DFT results

Crystal & Space group & System & Theory & Remark & Result \\
\hline
NbN & P$\bar{6}$m2, hexagonal & chromium diffusing by the vacancy mechanism, on Nb's site, paired with a vacancy of Nb, rich limits set by the pure elements or spontaneous vacancies, ignoring other compounds & r2SCAN & this method missed its lab check; diffusion in real samples may be far faster & activation energy of diffusion with equilibrium vacancies (Nb-rich) 5.90 eV; activation energy of diffusion with equilibrium vacancies (N-rich) 3.24 eV \\
Mo3Al & Pm-3n & Si migration by the vacancy mechanism, starting from Si on Mo's site and a vacancy of Mo, whose lowest pair has Si moved to Al's site, rich limits set by the pure elements or spontaneous vacancies, ignoring other compounds & r2SCAN & this method missed its lab check; an upper bound; diffusion in real samples may be far faster & activation energy of diffusion with equilibrium vacancies (Mo-rich) 4.94 eV; activation energy of diffusion with equilibrium vacancies (Al-rich) 4.60 eV \\
W & Pm$\bar{3}$n, cubic & silicon diffusing by the vacancy mechanism, on W's site, paired with a vacancy of W & r2SCAN & this method missed its lab check on differences between solutes & activation energy of diffusion with equilibrium vacancies 6.28 eV; activation energy of diffusion at a fixed vacancy concentration 2.52 eV \\
Ni$_{2}$Al$_{3}$ & P$\bar{3}$m1, trigonal & germanium diffusing by the vacancy mechanism, starting from Ge on Ni's site and a vacancy of Ni, whose lowest pair has Ge moved to Al's site, rich limits set by the pure elements or spontaneous vacancies, ignoring other compounds & optB86b-vdW on r2SCAN geometries & the same calculation in r2SCAN missed its lab check; an upper bound; diffusion in real samples may be far faster & activation energy of diffusion with equilibrium vacancies (Ni-rich) 4.37 eV; activation energy of diffusion with equilibrium vacancies (Al-rich) 2.83 eV \\
TaN & P-6m2 & Li migration by the vacancy mechanism, on Ta's site, paired with a vacancy of Ta, rich limits set by the pure elements or spontaneous vacancies, ignoring other compounds & optB86b-vdW on r2SCAN geometries & the same calculation in r2SCAN missed its lab check; a structure wasn't relaxed in its final electronic state; diffusion in real samples may be far faster & activation energy of diffusion with equilibrium vacancies (Ta-rich) 5.81 eV; activation energy of diffusion with equilibrium vacancies (N-rich) 3.14 eV \\
ZrC & Fm-3m & Ag migration by the vacancy mechanism, on Zr's site, paired with a vacancy of Zr, rich limits set by the pure elements or spontaneous vacancies, ignoring other compounds & r2SCAN & this method missed its lab check; a lower resting form isn't counted; an upper bound; a lower path may be missing; diffusion in real samples may be far faster & activation energy of diffusion with equilibrium vacancies (Zr-rich) 8.46 eV; activation energy of diffusion with equilibrium vacancies (C-rich) 7.32 eV \\
OsAl & Pm$\bar{3}$m, cubic & lithium diffusing by the vacancy mechanism, on Al's site, paired with a vacancy of Al, rich limits set by the pure elements or spontaneous vacancies, ignoring other compounds & r2SCAN & this method missed its lab check; a lower, disordered structure isn't counted; a lower path may be missing; diffusion in real samples may be far faster & activation energy of diffusion with equilibrium vacancies (Os-rich) 5.31 eV; activation energy of diffusion with equilibrium vacancies (Al-rich) 6.20 eV \\
IrSi & Pnma, orthorhombic & osmium diffusing by the vacancy mechanism, on Ir's site, paired with a vacancy of Ir, axes b < a < c, rich limits set by the pure elements or spontaneous vacancies, ignoring other compounds & optB86b-vdW on r2SCAN geometries & the same calculation in r2SCAN missed its lab check; an upper bound; diffusion in real samples may be far faster & activation energy of diffusion with equilibrium vacancies (Ir-rich) 4.41 eV; activation energy of diffusion with equilibrium vacancies (Si-rich) 3.11 eV \\
Mo$_{3}$Si & Pm$\bar{3}$n, cubic & bismuth diffusing by the vacancy mechanism, on Mo's site, paired with a vacancy of Mo, rich limits set by the pure elements or spontaneous vacancies, ignoring other compounds & optB86b-vdW on r2SCAN geometries & the same calculation in r2SCAN missed its lab check; an upper bound; diffusion in real samples may be far faster & activation energy of diffusion with equilibrium vacancies (Mo-rich) 3.50 eV; activation energy of diffusion with equilibrium vacancies (Si-rich) 3.10 eV \\
TiB2 & P6/mmm & Au migration by the vacancy mechanism, on Ti's site, paired with a vacancy of Ti, rich limits set by the pure elements or spontaneous vacancies, ignoring other compounds & r2SCAN & this method missed its lab check; may not be converged with the cell's size; an upper bound; diffusion in real samples may be far faster & activation energy of diffusion with equilibrium vacancies (Ti-rich) 9.89 eV; activation energy of diffusion with equilibrium vacancies (B-rich) 6.52 eV \\
VN & P$\bar{6}$m2, hexagonal & silicon diffusing by the vacancy mechanism, on N's site, paired with a vacancy of N, rich limits set by the pure elements or spontaneous vacancies, ignoring other compounds & RPBE on r2SCAN geometries & the same calculation in r2SCAN missed its lab check; a structure wasn't relaxed in its final electronic state; an upper bound; diffusion in real samples may be far faster & activation energy of diffusion with equilibrium vacancies (V-rich) 3.91 eV; activation energy of diffusion with equilibrium vacancies (N-rich) 5.85 eV \\
RhSi & Pnma & Rh migration by the vacancy mechanism, self-diffusion, axes b < a < c, rich limits set by the pure elements or spontaneous vacancies, ignoring other compounds & RPBE on r2SCAN geometries & the same calculation in r2SCAN missed its lab check; diffusion in real samples may be far faster & activation energy of diffusion with equilibrium vacancies (Rh-rich) 5.24 eV; activation energy of diffusion with equilibrium vacancies (Si-rich) 3.66 eV \\
ZrB$_{2}$ & P6/mmm, hexagonal & rhenium diffusing by the vacancy mechanism, on Zr's site, paired with a vacancy of Zr, rich limits set by the pure elements or spontaneous vacancies, ignoring other compounds & optB86b-vdW on r2SCAN geometries & the same calculation in r2SCAN missed its lab check; may not be converged with the cell's size; diffusion in real samples may be far faster & activation energy of diffusion with equilibrium vacancies (Zr-rich) 10.49 eV; activation energy of diffusion with equilibrium vacancies (B-rich) 7.33 eV \\
Nb & Im-3m & K migration by the vacancy mechanism, on Nb's site, paired with a vacancy of Nb & RPBE on r2SCAN geometries & the same calculation in r2SCAN missed its lab check on differences between solutes & activation energy of diffusion with equilibrium vacancies 2.49 eV; activation energy of diffusion at a fixed vacancy concentration -0.12 eV \\
TiC & Fm$\bar{3}$m, cubic & iridium diffusing by the vacancy mechanism, on C's site, paired with a vacancy of C, rich limits set by the pure elements or spontaneous vacancies, ignoring other compounds & optB86b-vdW on r2SCAN geometries & the same calculation in r2SCAN missed its lab check; diffusion in real samples may be far faster & activation energy of diffusion with equilibrium vacancies (Ti-rich) 1.98 eV; activation energy of diffusion with equilibrium vacancies (C-rich) 2.84 eV \\
NiSi & Pnma, orthorhombic & hafnium diffusing by the vacancy mechanism, on Ni's site, paired with a vacancy of Ni, axes b < a < c, rich limits set by the pure elements or spontaneous vacancies, ignoring other compounds & RPBE on r2SCAN geometries & the same calculation in r2SCAN missed its lab check; an upper bound; diffusion in real samples may be far faster & activation energy of diffusion with equilibrium vacancies (Ni-rich) 3.16 eV; activation energy of diffusion with equilibrium vacancies (Si-rich) 2.23 eV \\
Ru2Al3 & I4/mmm & Ge migration by the vacancy mechanism, on Al's site, paired with a vacancy of Al, rich limits set by the pure elements or spontaneous vacancies, ignoring other compounds & r2SCAN & this method missed its lab check; an upper bound; diffusion in real samples may be far faster & activation energy of diffusion with equilibrium vacancies (Ru-rich) 2.85 eV; activation energy of diffusion with equilibrium vacancies (Al-rich) 4.12 eV \\
Ti$_{2}$AlC & P6$_{3}$/mmc, hexagonal & cadmium diffusing by the vacancy mechanism, on Al's site, paired with a vacancy of Al & PBEsol on r2SCAN geometries & the same calculation in r2SCAN missed its lab check; diffusion in real samples may be far faster & activation energy of diffusion with equilibrium vacancies (against bulk Al) 3.74 eV \\
Ni$_{2}$Si & Pnma, orthorhombic & zirconium diffusing by the vacancy mechanism, on Ni's site, paired with a vacancy of Ni, axes b < a < c, rich limits set by the pure elements or spontaneous vacancies, ignoring other compounds & optB86b-vdW on r2SCAN geometries & the same calculation in r2SCAN missed its lab check; an upper bound; diffusion in real samples may be far faster & activation energy of diffusion with equilibrium vacancies (Ni-rich) 2.50 eV; activation energy of diffusion with equilibrium vacancies (Si-rich) 1.70 eV \\
Mo & Im-3m & La migration by the vacancy mechanism, on Mo's site, paired with a vacancy of Mo & r2SCAN & this method missed its lab check on differences between solutes & activation energy of diffusion with equilibrium vacancies 4.03 eV; activation energy of diffusion at a fixed vacancy concentration 0.92 eV \\
TiSi & Pnma & Fe migration by the vacancy mechanism, on Ti's site, paired with a vacancy of Ti, axes b < c < a, rich limits set by the pure elements or spontaneous vacancies, ignoring other compounds & PBEsol on r2SCAN geometries & the same calculation in r2SCAN missed its lab check; diffusion in real samples may be far faster & activation energy of diffusion with equilibrium vacancies (Ti-rich) 6.31 eV; activation energy of diffusion with equilibrium vacancies (Si-rich) 4.61 eV \\
MoC & P$\bar{6}$m2, hexagonal & tin diffusing by the vacancy mechanism, on C's site, paired with a vacancy of C, rich limits set by the pure elements or spontaneous vacancies, ignoring other compounds & RPBE on r2SCAN geometries & the same calculation in r2SCAN missed its lab check; an upper bound; diffusion in real samples may be far faster & activation energy of diffusion with equilibrium vacancies (Mo-rich) 3.83 eV; activation energy of diffusion with equilibrium vacancies (C-rich) 4.19 eV \\
Re & P6$_{3}$/mmc, hexagonal & gallium diffusing by the vacancy mechanism, on Re's site, paired with a vacancy of Re & r2SCAN & this method missed its lab check on differences between solutes & activation energy of diffusion with equilibrium vacancies 4.79 eV; activation energy of diffusion at a fixed vacancy concentration 1.53 eV \\
NiAl & Pm$\bar{3}$m, cubic & yttrium diffusing by the vacancy mechanism, starting from Y on Ni's site and a vacancy of Ni, whose lowest pair has Y moved to Al's site, rich limits set by the pure elements or spontaneous vacancies, ignoring other compounds & optB86b-vdW on r2SCAN geometries & the same calculation in r2SCAN missed its lab check; may not be converged with the cell's size; an upper bound; diffusion in real samples may be far faster & activation energy of diffusion with equilibrium vacancies (Ni-rich) 3.07 eV; activation energy of diffusion with equilibrium vacancies (Al-rich) 2.01 eV \\